SrPbSO₆ (space group P312, No. 149) was studied in r2SCAN+rVV10, where its average electron effective mass equals 0.45 m_e.
SrCdSn2O6 (space group R3) was studied in r2SCAN, where its average electron effective mass equals 0.26 m_e.
Within PBEsol+D3(BJ)-ATM, CsRbTe (space group P4/nmm, No. 129) is found to have an average electron effective mass of 0.31 m_e.
Within r2SCAN, InGa2PAs2 (space group Cm) is found to have an average electron effective mass of 0.06 m_e.
Within mBEEF, Li2RaSnSe4 (space group I-42m) is found to have an average electron effective mass of 0.56 m_e.
Within MGGAC, Ga₂S₅ (space group C2/m, No. 12) is found to have an average electron effective mass of 0.40 m_e.
KInMo₂O₈ (space group P-3m1, No. 164) was studied in rev-vdW-DF2+U (remark: doubtful), where its average electron effective mass equals 2.96 m_e.
MgPb₂Sn₂S₅ (space group Imm2, No. 44) was studied in r2SCAN (remark: doubtful: the gap is so narrow that the bands may be inverted), where its average electron effective mass equals 0.23 m_e.